| Crystal | Space group | System | Functional | Remark | Result | measured |
|---|---|---|---|---|---|---|
| Sr5Al2Sb6 (strontium aluminum antimonide) | Pbam | - | r²SCAN+rVV10 | - | ρ 4.80 g/cc; energy relative to the most stable decomposition products -9 meV/atom; crystal binding energy relative to isolated atoms 3.61 eV per atom | Sr5Al2Sb6 (orthorhombic, Pnma): density 4.83 g/cm³ (X-ray density) |
| Ra2PbTiO6 | P63/mmc | - | r²SCAN, without spin-orbit coupling, over all directions | - | effective mass of electrons 0.30 m_e | - |
| intermetallic Y5Cd2Bi | I4/mcm | - | r²SCAN, from the Fermi surface | - | average plasma frequency 1.67 eV | - |
| MgNiO2 | I41/amd | - | r²SCAN+U | without scattering by spins | lattice thermal conductivity along the a axis at 300 K from the Boltzmann transport equation with r2SCAN+U 37.54 W/(m·K); κ_lat,b (300 K, BTE, r²SCAN+U) 37.54 W/(m·K); κ_L along c at 300 K (r2SCAN+U, phonon BTE) 35.75 W/(m·K); r2SCAN+U Boltzmann-transport lattice thermal conductivity κ_l along the highest-κ direction at 300 K 37.54 W/(m·K); κ_l,avg (300 K, isotopically pure, BTE, r²SCAN+U) 38.00 W/(m·K) | - |
| Fe2Al | P-3m1 | - | DFT-r2SCAN | - | net magnetic moment μ 1.60 μ_B/atom | - |
| ZrI2 (zirconium iodide) | P63/mmc | temperature: 600, bands: hse06, carriers: electrons, doping: 19 | AMSET without the carriers' screening of phonons (r²SCAN's bands fitted to HSE06's, with spin-orbit coupling) | - | AMSET electron drift mobility at T = 600 K 512 cm²/Vs; AMSET electron mobility along the second-best axis at 600 K 487 cm²/Vs; ratio of POP to total scattering rate for electrons in the pristine crystal at T = 600 K 19 %; inverse electron lifetime due to polar phonons in the impurity-free crystal at 600 K 1.1 per ps; electron mobility at n = 10¹⁹ cm⁻³ and 600 K (AMSET) 115 cm²/Vs; electron conductivity σ_n at 600 K (10¹⁹ electrons/cm³, AMSET) 185 S/cm | - |
| MgHg2CdS4 (magnesium mercury cadmium sulfide) | I-42m | - | r²SCAN+rVV10 | - | G 15 GPa; tensile modulus 42 GPa | - |
| Ag2HgZn2 | P4/mbm | - | G0W0 from r²SCAN | - | hot-electron lifetime at 2 eV (G0W0) 19.2 fs; inelastic mean free path (IMFP) of 2 eV electrons from G₀W₀ 21.5 nm; inelastic mean free path (IMFP) of 5 eV electrons from G₀W₀ 4.4 nm; τ_h at 2 eV (G₀W₀) 13.4 fs; hole IMFP at 2 eV (G0W0) 14.5 nm | - |